Computed values

C dangling bond (backed by three Si, a C adatom over a second-layer C) near the interface of nitrided SiO2 on the polar faces of 4H-SiC, 0.5 Å into the amorphous SiO2 from interface 1, the Si face, (0001), of 4H-SiC against nitrided SiO2, total charge 0, reaction: C• + H2 → C-H + H; HISS (remark: one path at one site in one model; the same calculation in HSE06 missed its lab check); ΔEIS vs. DB⁰ + H2(g): 0.03 eV; energy of the transition state with respect to the neutral dangling bond plus free H2: 0.43 eV; formation energy of the final state from the neutral dangling bond and gas-phase H2: -0.10 eV; ΔE of reaction, isolated reactants to isolated products: -0.14 eV
beta-silicon nitride, O at the N position (O_N), N site in a shell of 3 Si, mean radius 1.74 Å, charge states -2 and -3 with net moments of 1 μB and 0 μB respectively, the -2 state being metastable; HSE06 (remark: it has rearranged away from the named sites; one charge is never the lowest (negative U); such barriers missed their lab check, and real ones can be far lower); electron capture barrier Eb (classical, CCD, initial charge state q = -2): 0.40 eV; Marcus barrier for electron capture in charge state -2: 0.39 eV; Marcus barrier height for hole trapping at the defect with charge -3: 1.90 eV
Cu2O(100) model of the Cu native oxide, with 5.6 bridging OH sites per nm², reaction Ru(cymene)(chd) → C16H21Ru* + H* (by C-H scission; Ru(cymene)(chd) = (1,3-cyclohexadiene)(p-cymene)ruthenium), cell footprint 1.43 nm²; r2SCAN+rVV10 (remark: this method missed its lab check on barriers; a lower path may exist; crowded by its periodic images); activation barrier relative to the adsorbed state: 1.56 eV
amorphous InGaZnO4 of low density (5.24 g/cm³), Ga atom (bonded to 4 O at 1.80 to 1.96 Å), defect-free, quenched sample 6; HSE06 on r2SCAN geometries (remark: such values missed their lab check; a learned potential made the glass); ⁷¹Ga QCC (C_Q): -26.0 MHz
gaseous BH2N(C(CH3)(NCH3))(CH3), 10 Pa in 100 Pa of N2; unimolecular rate theory on PBE0-D3(BJ) (remark: the same calculation in ωB97M-V missed its lab check on main-group rates; faster routes may be missing); log₁₀ k_uni,tot (s⁻¹), upper bound for one-step decomposition at T = 100 °C: -23.1; log₁₀ k_uni,tot (s⁻¹), upper bound for one-step decomposition at T = 200 °C: -14.4; log₁₀ k_uni,tot (s⁻¹), upper bound for one-step decomposition at T = 300 °C: -8.8; log₁₀ k_uni,tot (s⁻¹), upper bound for one-step decomposition at T = 400 °C: -4.8; conservative (lower-bound) decomposition temperature, total one-step unimolecular rate of 0.01 s⁻¹: 495 °C
gas-phase formation of a rearranged NSi2H6⁺ ion via e⁻ + SiH3(NSi2H6) → SiH3 + NSi2H6⁺ + 2e⁻; ωB97M-V//ωB97X-D3(BJ) (remark: not checked against measurements); Eth (thermochemical, 0 K): 10.41 eV
the gas-phase ion-pair formation e⁻ + MoCp → Mo⁺ + Cp⁻ + e⁻; r2SCAN-D4//ωB97X-D3(BJ) (remark: not checked against measurements); Eth (thermochemical, 0 K): 7.88 eV
Ir(111) surface with a 1/4 ML (2×2) oxygen overlayer in fcc hollow sites, Cl atom (bonded to Ir of the surface) of reacted WCl6 (split into Cl5W (on Ir and O) and Cl (on Ir)), areal coverage of 0.98 per square nanometer; r2SCAN+rVV10 (remark: other products may be lower); Cl–Ir bond length to the surface: 2.30 Å; height relative to the topmost heavy atom of the surface before adsorption: 1.1 Å
gaseous GaBr3(CO)⁺, doublet, cation of: tribromo(carbonyl)gallium; ωB97X-D3(BJ); largest bromine–gallium–carbon bond angle: 106 °
c-boron nitride, As at the N position (As_N), q = +2; HSE06 (remark: rough, as its electronic state depends on the k-points; the force constants are rough); on-site spring constant k_min of arsenic in the most compliant direction: 21.0 eV/Å²; on-site IFC of As (intermediate axis): 46.0 eV/Å²; largest eigenvalue of the on-site force-constant matrix of As: 46.0 eV/Å²
gas-phase reaction ZrCl3(OPh) → ZrCl3 + OPh; r2SCAN-D4//PBE0-D3(BJ) (remark: not checked against measurements); ΔH_diss(298 K) of the bond: 397.5 kJ/mol
helium–chromium neutral-atom pair in isolation, lowest-energy spin-unrestricted solution found; scalar-relativistic CCSD(T) (remark: unlike r2SCAN's); number of spin-up minus spin-down electrons with the atoms 0.15 Å apart: 2; number of spin-up minus spin-down electrons with the atoms 0.3 Å apart: 0.00; number of spin-up minus spin-down electrons with the atoms 0.35 Å apart: 0.00; number of spin-up minus spin-down electrons with the atoms 0.4 Å apart: 0.00; number of spin-up minus spin-down electrons with the atoms 0.7 Å apart: 0.00; number of spin-up minus spin-down electrons with the atoms 1.3 Å apart: 4
aqueous [Ce(NO3)(OH)(H2O)6]⁺, distorted tricapped trigonal prismatic, doublet, ligand bound by 2 O; ligand, in any protonation state: nitrate; B3LYP-D4/C-PCM with no outer waters; largest harmonic wavenumber: 3840 cm-1
GeSi3 (space group P-4m2), vanadium (V, which isn't a vacancy) on Si's site, an ordered alloy, on the 2g site with 2 Si + 2 Ge neighbours at a mean 2.38 Å, in the growth that favours it most, with chemical potentials relative to the elements of -1.39 eV for V and 0 eV for Si; r2SCAN with HSE06 band edges (remark: not checked against measurements); formation energy in the +1 charge state with the Fermi level at the valence band maximum: 4.20 eV; formation energy in the 0 charge state with the Fermi level at the valence band maximum: 3.81 eV; formation energy in the -1 charge state with the Fermi level at the valence band maximum: 4.03 eV; defect formation energy E^f for a mid-gap Fermi level: 3.57 eV
rhodium adatom layer on the RhAl(110) surface exposing both aluminum and rhodium, 1.01 nm² of surface per periodic cell; r2SCAN+rVV10//rev-vdW-DF2 (remark: not checked against measurements); adsorbate formation energy averaged over the layer, 1.0 nm⁻², taking Rh(s) as the zero of energy for Rh: 1.07 eV; adsorbate formation energy averaged over the layer, 15.8 nm⁻², taking Rh(s) as the zero of energy for Rh: 0.24 eV
diamond cubic silicon (space group No. 227), complex of an Au substitutional and a H interstitial (Au_Si–H_i), spin-polarized, total moment 1 μB at charge state -1 and 0 μB at charge state -2; HSE06 (remark: such energies were too low in their lab check); vertical defect-to-conduction-band transition energy, initial charge -2: 0.27 eV; vertical photoluminescence energy for hole capture at charge -2: 0.87 eV